First-principles data

| Compound | Space group | Case | Theory | Remark | Result |
|---|---|---|---|---|---|
| cubic BN | - | palladium interstitial defect (Pd<sub>i</sub>) | r2SCAN with HSE06 band edges | a lower state may be missing; not converged with the cell's size; less sure for a partly filled d or f shell; an unsure finite-size correction; the host's gap may be too narrow | transition level ε(2+/0) measured from the VBM 2.46 eV; transition level ε(2+/0) measured down from the CBM 3.33 eV |
| gas-phase dissociation LaCp2(SiH3) → LaCp2 + SiH3 | - | - | r2SCAN-D4//ωB97X-D3(BJ) | not checked against measurements | BDE at 0 K 2.37 eV |
| rutile SnO<sub>2</sub> | P4<sub>2</sub>/mnm | substitutional phosphorus on the oxygen site (PO), net spin 1 μB at charge +4 and 0 μB at charge +3 | HISS | it has rearranged away from the named sites; one charge is never the lowest (negative U); the same atoms are lower as another defect; an unsure charge correction | mass-weighted atomic displacement between the relaxed +4 and +3 charge states 2.01 amu^½ Å; largest single-atom relaxation between charge states +4 and +3 0.12 Å |
| S substituting for one Ni atom at a depth of 1.6 Å in Ni/Si-terminated NiSi(010) | - | axes b < a < c | RPBE on rescaled rev-vdW-DF2 geometries | the same calculation in rev-vdW-DF2 missed its lab check on pure metals; metastable, as the impurity lies over 1 eV lower away from the site | formation energy of substitutional S from gaseous H<sub>2</sub>S, yielding H<sub>2</sub> gas and ferromagnetic bulk Ni 2.97 eV; segregation energy ΔE<sub>seg</sub> referenced to a like site 5.0 Å beneath the surface (negative values favour this site) -0.65 eV |
| a single Al adatom on Al(111) with Mg in a quarter of its top layer | - | - | r2SCAN+rVV10 | the added element's arrangement is assumed | shortest distance to an Al atom at the most stable adsorption site 2.64 Å; vertical adatom height in the most favourable adsorption site, referenced to the clean surface's outermost atom 1.58 Å; adatom local spin magnetic moment, magnitude, by Hirshfeld analysis at the energetically most favorable site 0.00 Bohr magnetons |
| amorphous Ga<sub>2</sub>O<sub>3</sub> | - | O atom (neighbours Ga at 1.79 Å (which has 4 O), Ga at 1.86 Å (5 O), Ga at 1.95 Å (5 O)), defect-free, quenched sample 8, 1 eV broadening, energy scale calibrated to ZnO's measured peak | r2SCAN with a full core hole | such values missed their lab check; a learned potential made the glass | oxygen K-edge XAS onset (0.25 Mb cross-section threshold) 532.95 eV; normalized first moment of the O K-edge XAS spectrum over 528–548 eV 539.03 eV; 1st peak energy in O K-XANES (of 3 peaks) 534.5 eV; E<sub>peak</sub> (O K-edge XAS, 2nd of 3 peaks) 536.4 eV; O K-edge absorption peak energy (3rd of 3 peaks) 546.6 eV |
| amorphous In-Ga-Zn oxide (In:Ga:Zn = 2:1:1) | - | O atom (bonded to 1 In and 2 Ga; 2.57 Å from the defect) at interstitial H (charge -1; as a hydroxyl; nearest metals Ga at 2.2 Å, Zn at 2.3 Å, In at 2.4 Å, In at 3.0 Å and In at 3.0 Å) | r2SCAN | such values missed their lab check; a learned potential made the glass; it may ionize in a larger cell; metals trap two of the electrons, and in HSE06 such forms are almost never as stable as charge +1 | electric quadrupole coupling constant C_Q of the O-17 nucleus 5.54 MHz; electric field gradient asymmetry parameter 0.43 |
| reactant complex of the gas-phase ligand exchange Ti(N(CH3)2)4 + Al(CH3)2Cl → Ti(N(CH3)2)3Cl + Al(N(CH3)2)(CH3)2 | - | singlet | PW6B95-D3(BJ)//ωB97X-D3(BJ) | not checked against measurements | enthalpy at 298 K with respect to the infinitely separated reactants -132.9 kJ mol⁻¹ |